Relaxed structures from a DFT study of these cases:
- Rh in place of one Si atom in the top plane of the Si-terminated C49-TiSi2(021) surface; axes a < c < b
- Rh in place of one Si atom 0.3 Å below the Si-terminated C49-TiSi2(021) surface; axes a < c < b
- Rh in place of one Si atom 5.1 Å below the Si-terminated C49-TiSi2(021) surface; axes a < c < b
- Rh in place of one Si atom 5.4 Å below the Si-terminated C49-TiSi2(021) surface; axes a < c < b

They can include metastable forms, forms that only their symmetry keeps from distorting, and reference structures, such as a clean host or a free molecule. Many lattices were held, and may come from another functional. Learned potentials proposed many of the starting structures, and made any amorphous part.

A slab (1 Rh, 47 Si and 24 Ti atoms), relaxed in rev-vdW-DF2 with the first 24 atoms held:
72
Lattice="9.3262 0 0 -3.2944 8.7249 0 0 0 25.3" pbc="T T F"
Si 5.663 0.383 5.5
Si 7.674 3.291 5.5
Si 0.358 6.2 5.5
Si 3.088 2.163 5.871
Si 5.099 5.072 5.871
Si -2.217 7.98 5.871
Ti 8.273 0.728 6.526
Ti 0.958 3.636 6.526
Ti 2.968 6.545 6.526
Ti 5.544 2.615 6.798
Ti -1.771 5.523 6.798
Ti 0.239 8.431 6.798
Si 1.403 1.179 7.454
Si 3.414 4.087 7.454
Si 5.425 6.996 7.454
Si 6.144 0.051 7.824
Si 8.154 2.959 7.824
Si 0.839 5.868 7.824
Si 4.296 1.328 8.66
Si 6.307 4.237 8.66
Si -1.009 7.145 8.66
Si 9.037 0.2 9.031
Si 1.721 3.109 9.031
Si 3.732 6.017 9.031
Ti 6.91 1.67 9.699
Ti -0.404 4.578 9.701
Ti 1.605 7.488 9.699
Ti 2.18 0.654 10.009
Ti 4.179 3.547 10.009
Ti 6.194 6.464 9.997
Si 0.054 2.118 10.639
Si 2.059 5.018 10.639
Si 4.062 7.938 10.623
Si 4.773 0.998 10.993
Si 6.788 3.897 10.986
Si -0.521 6.814 10.986
Si 4.96 5.169 11.845
Si -2.357 8.075 11.845
Si 2.986 2.234 11.944
Si 7.656 1.154 12.218
Si 0.362 4.048 12.235
Si 2.352 6.972 12.218
Ti -1.751 5.509 12.832
Ti 5.541 2.622 12.865
Ti 0.231 8.431 12.865
Ti 0.804 1.577 13.142
Ti 2.83 4.508 13.142
Ti 4.819 7.415 13.105
Si 5.983 0.162 13.817
Si 8.004 3.049 13.833
Si 0.702 5.977 13.833
Si 5.511 4.858 14.161
Si -1.871 7.671 14.161
Si 3.608 1.804 14.406
Si 8.87 0.249 14.973
Si 1.701 3.122 15.016
Si 3.627 6.156 14.973
Si 6.231 2.096 15.5
Si -0.975 4.973 15.469
Si 0.967 7.972 15.5
Ti 1.964 0.544 15.996
Ti 4.206 3.787 15.996
Ti 6.174 6.478 16.008
Ti -0.461 2.503 16.277
Ti 1.517 5.364 16.277
Ti 3.437 8.37 16.253
Rh 4.236 1.37 16.808
Si 6.763 3.939 17.033
Si -0.57 6.824 17.033
Si 9.071 0.086 17.305
Si 3.85 6.025 17.306
Si 2.065 2.871 17.359

A slab (1 Rh, 47 Si and 24 Ti atoms), relaxed in rev-vdW-DF2 with the first 24 atoms held:
72
Lattice="9.3262 0 0 -3.2944 8.7249 0 0 0 25.3" pbc="T T F"
Si 5.663 0.383 5.5
Si 7.674 3.291 5.5
Si 0.358 6.2 5.5
Si 3.088 2.163 5.871
Si 5.099 5.072 5.871
Si -2.217 7.98 5.871
Ti 8.273 0.728 6.526
Ti 0.958 3.636 6.526
Ti 2.968 6.545 6.526
Ti 5.544 2.615 6.798
Ti -1.771 5.523 6.798
Ti 0.239 8.431 6.798
Si 1.403 1.179 7.454
Si 3.414 4.087 7.454
Si 5.425 6.996 7.454
Si 6.144 0.051 7.824
Si 8.154 2.959 7.824
Si 0.839 5.868 7.824
Si 4.296 1.328 8.66
Si 6.307 4.237 8.66
Si -1.009 7.145 8.66
Si 9.037 0.2 9.031
Si 1.721 3.109 9.031
Si 3.732 6.017 9.031
Ti 6.92 1.664 9.561
Ti -0.415 4.601 9.684
Ti 1.581 7.488 9.684
Ti 2.173 0.653 9.992
Ti 4.187 3.553 9.996
Ti 6.189 6.461 9.992
Si 2.045 5.034 10.637
Si 0.012 2.11 10.659
Si 4.062 7.969 10.659
Si -0.57 6.842 10.992
Si 4.921 0.997 11.06
Si 6.838 3.769 11.06
Si -2.447 8.139 11.828
Si 2.984 2.244 11.868
Si 4.986 5.14 11.868
Rh 7.442 1.303 12.069
Si 0.315 4.069 12.216
Si 2.337 6.993 12.216
Ti -1.81 5.563 12.85
Ti 0.189 8.453 12.85
Ti 5.426 2.696 12.975
Ti 0.798 1.63 13.133
Ti 2.784 4.523 13.142
Ti 4.789 7.403 13.133
Si 6.006 0.22 13.777
Si 7.947 3.028 13.778
Si 0.645 6.001 13.797
Si 3.409 1.908 14.242
Si 5.451 4.862 14.242
Si -1.921 7.776 14.174
Si 8.803 0.362 14.93
Si 1.552 3.215 14.995
Si 3.572 6.138 14.994
Si -1.092 5.041 15.44
Si 0.93 7.967 15.441
Si 6.212 2.153 15.542
Ti 2.044 0.708 16.007
Ti 4.069 3.635 16.013
Ti 6.092 6.563 16.007
Ti -0.597 2.565 16.317
Ti 1.424 5.463 16.288
Ti 3.422 8.377 16.317
Si -0.655 6.9 17.011
Si 4.6 1.069 17.057
Si 6.657 4.045 17.057
Si 9.081 0.17 17.266
Si 1.777 3.073 17.316
Si 3.785 5.978 17.316

A slab (1 Rh, 47 Si and 24 Ti atoms), relaxed in rev-vdW-DF2 with the first 24 atoms held:
72
Lattice="9.3262 0 0 -3.2944 8.7249 0 0 0 25.3" pbc="T T F"
Si 5.663 0.383 5.5
Si 7.674 3.291 5.5
Si 0.358 6.2 5.5
Si 3.088 2.163 5.871
Si 5.099 5.072 5.871
Si -2.217 7.98 5.871
Ti 8.273 0.728 6.526
Ti 0.958 3.636 6.526
Ti 2.968 6.545 6.526
Ti 5.544 2.615 6.798
Ti -1.771 5.523 6.798
Ti 0.239 8.431 6.798
Si 1.403 1.179 7.454
Si 3.414 4.087 7.454
Si 5.425 6.996 7.454
Si 6.144 0.051 7.824
Si 8.154 2.959 7.824
Si 0.839 5.868 7.824
Si 4.296 1.328 8.66
Si 6.307 4.237 8.66
Si -1.009 7.145 8.66
Si 9.037 0.2 9.031
Si 1.721 3.109 9.031
Si 3.732 6.017 9.031
Ti 6.913 1.668 9.709
Ti -0.424 4.612 9.714
Ti 1.567 7.492 9.714
Ti 2.235 0.685 9.944
Ti 6.18 6.392 9.944
Ti 4.171 3.564 10.008
Si 2.027 5.046 10.635
Si 0.073 2.064 10.676
Si 4.126 7.928 10.676
Si 4.774 1.014 10.998
Si 6.769 3.901 10.998
Si -0.7 6.931 11.001
Rh -2.609 8.251 11.775
Si 2.931 2.27 11.879
Si 4.943 5.181 11.879
Si 0.309 4.091 12.237
Si 2.313 6.991 12.237
Si 7.702 1.123 12.251
Ti 5.517 2.633 12.872
Ti -1.832 5.54 12.854
Ti 0.202 8.482 12.854
Ti 0.812 1.71 13.239
Ti 2.778 4.527 13.153
Ti 4.719 7.361 13.239
Si 5.973 0.176 13.839
Si 7.977 3.075 13.839
Si 0.618 6.02 13.809
Si -1.977 7.814 14.073
Si 3.438 1.939 14.233
Si 5.433 4.824 14.233
Si 8.867 0.318 15.034
Si 1.598 3.251 15.058
Si 3.555 6.082 15.058
Si 6.234 2.138 15.512
Si -1.099 5.064 15.467
Si 0.906 7.965 15.467
Ti 2.046 0.71 15.997
Ti 6.091 6.56 15.998
Ti 4.087 3.622 16.058
Ti -0.578 2.568 16.314
Ti 1.399 5.48 16.333
Ti 3.425 8.359 16.314
Si 4.625 1.078 17.049
Si 6.658 4.017 17.049
Si -0.694 6.927 17.021
Si 9.094 0.161 17.351
Si 1.794 3.069 17.367
Si 3.795 5.963 17.367
